{"compound": "PbBi₂S₄", "space_group": "R-3m", "system": "Pb_{Bi} (q = 0), 28-atom supercell, elemental reference states", "method": "optB88-vdW", "remark": "doubtful: it includes the strain energy of another functional's geometry", "defect formation enthalpy ΔH_f [eV]": 0.32}
{"compound": "Y₈Ge₅S", "space_group": "I-4", "system": "v_{Y} (q = 0) (3-fold site), 28-atom supercell, elemental reference states", "method": "HSE", "remark": "doubtful: it includes the strain energy of another functional's geometry", "defect formation enthalpy ΔH_f [eV]": 1.68}
{"compound": "Ca₃LaZn₈", "space_group": "P3", "system": "v_{Zn} (q = 0) (site 3 of 4), 36-atom supercell, elemental reference states", "method": "TM", "remark": "doubtful: it includes the strain energy of another functional's geometry", "defect formation enthalpy ΔH_f [eV]": 1.18}
{"compound": "Nb5In", "space_group": "P4/mmm", "system": "neutral In vacancy, 24-atom cell, In-rich", "method": "mBEEF", "remark": "doubtful: it includes the strain energy of another functional's geometry", "defect formation enthalpy ΔH_f [eV]": 2.80}
{"compound": "NaAg₃HfS₄", "space_group": "P-43m", "system": "v_{Hf} (q = 0), 36-atom supercell, elemental reference states", "method": "PET-OMat-S (machine-learned potential)", "defect formation enthalpy ΔH_f [eV]": 7.65}
{"compound": "FeCo₂PdNi₄", "space_group": "P-4m2", "system": "v_{Ni} (q = 0) (next to 4 Co, 2 Fe, 4 Ni and 2 Pd), 32-atom supercell, elemental reference states", "method": "BEEF-vdW", "remark": "doubtful: it includes the strain energy of another functional's geometry", "defect formation enthalpy ΔH_f [eV]": 1.40}
{"compound": "ordered CdS₀.₈₇₅Se₀.₁₂₅", "space_group": "Pmm2", "system": "Cdᵢ (q = 0), 32-atom supercell, elemental reference states", "method": "r²SCAN", "defect formation enthalpy ΔH_f [eV]": 2.85}
{"compound": "Ba₂PdAu₃Ga₄", "space_group": "P-4m2", "system": "Pd_{Ga} (q = 0) (site 1 of 3), 30-atom supercell, elemental reference states", "method": "PET-OMat-S (machine-learned potential)", "defect formation enthalpy ΔH_f [eV]": 0.18}
{"compound": "Y₃HfNi₈", "space_group": "R3m", "system": "v_{Y} (q = 0) (next to 3 Hf, 12 Ni and 1 Y), 36-atom supercell, elemental reference states", "method": "r²SCAN", "defect formation enthalpy ΔH_f [eV]": 0.37}
{"compound": "Y2Ir4GaGe3", "space_group": "P-4m2", "system": "neutral Ge vacancy (4-fold site), 30-atom cell, from the pure elements", "method": "r²SCAN", "defect formation enthalpy ΔH_f [eV]": 1.58}
{"compound": "WMo₁₁", "space_group": "Immm", "system": "v_{Mo} (q = 0) (site 1 of 5), tungsten-rich, 24 atoms/cell", "method": "r²SCAN", "defect formation enthalpy ΔH_f [eV]": 3.32}
{"compound": "KTl2TaSe4", "space_group": "I-42m", "system": "neutral Tl-on-K antisite, 32-atom cell, from the pure elements", "method": "r²SCAN", "defect formation enthalpy ΔH_f [eV]": 1.68}
{"compound": "Sr₂Au₃Zn₄Sn", "space_group": "P-4m2", "system": "v_{Zn} (q = 0) (site 2 of 3), 30-atom supercell, elemental reference states", "method": "PET-OMat-S (machine-learned potential)", "defect formation enthalpy ΔH_f [eV]": 0.80}
{"compound": "Pb₂CdSe₂Te", "space_group": "Immm", "system": "Te_{Se} (q = 0), 30-atom supercell, elemental reference states", "method": "r2SCAN+rVV10", "defect formation enthalpy ΔH_f [eV]": 0.44}
{"compound": "Y₂FeCo₃Si₄", "space_group": "P-4m2", "system": "v_{Si} (q = 0) (next to 2 Co, 2 Fe and 1 Si), 40-atom supercell, elemental reference states", "method": "r²SCAN", "remark": "doubtful", "defect formation enthalpy ΔH_f [eV]": 3.23}
{"compound": "ScHfZr₆", "space_group": "Amm2", "system": "v_{Hf} (q = 0), 32-atom supercell, elemental reference states", "method": "r2SCAN+D3(BJ)-ATM+SOC", "remark": "doubtful: it includes the strain energy of another functional's geometry", "defect formation enthalpy ΔH_f [eV]": 2.80}
{"compound": "ordered Sn₀.₀₆₂₅Si₀.₉₃₇₅", "space_group": "P3m1", "system": "Siᵢ (q = 0), silicon-rich, 64 atoms/cell", "method": "HSE", "remark": "doubtful: it includes the strain energy of another functional's geometry", "defect formation enthalpy ΔH_f [eV]": 2.91}
{"compound": "LaPd₆Cu₆", "space_group": "C2/m", "system": "v_{Pd} (q = 0) (site 1 of 3), 26-atom supercell, elemental reference states", "method": "PET-OMAD-S (machine-learned potential)", "defect formation enthalpy ΔH_f [eV]": 1.29}
{"compound": "SbGaTe₃", "space_group": "P-1", "system": "v_{Te} (q = 0) (site 1 of 3), 30-atom supercell, elemental reference states", "method": "PET-OMAD-S (machine-learned potential)", "remark": "doubtful: it includes the strain energy of another functional's geometry", "defect formation enthalpy ΔH_f [eV]": 1.31}
{"compound": "SiBi₃O₇", "space_group": "P6₃", "system": "v_{Si} (q = 0), 44-atom supercell, elemental reference states", "method": "LDA", "remark": "doubtful: it includes the strain energy of another functional's geometry", "defect formation enthalpy ΔH_f [eV]": 12.05}
{"compound": "Ti₅Nb₃C₄", "space_group": "Cm", "system": "v_{Ti} (q = 0) (site 1 of 4), 24-atom supercell, elemental reference states", "method": "HSE", "remark": "doubtful: it includes the strain energy of another functional's geometry", "defect formation enthalpy ΔH_f [eV]": 4.72}
{"compound": "YSc₂GaN₄", "space_group": "Pm", "system": "v_{N} (q = 0) (next to 1 Ga, 1 Sc and 2 Y), 32-atom supercell, elemental reference states", "method": "GGA-PBEsol", "defect formation enthalpy ΔH_f [eV]": 3.29}
{"compound": "NbWRuCo₅", "space_group": "Pmm2", "system": "v_{W} (q = 0), 32-atom supercell, elemental reference states", "method": "PET-OMat-S (machine-learned potential)", "defect formation enthalpy ΔH_f [eV]": 3.21}
{"compound": "Cs2AgPbCl6", "space_group": "I4/m", "system": "neutral Ag-on-Pb antisite, 40-atom cell, from the pure elements", "method": "MS-PBEl", "remark": "doubtful: it includes the strain energy of another functional's geometry", "defect formation enthalpy ΔH_f [eV]": 2.24}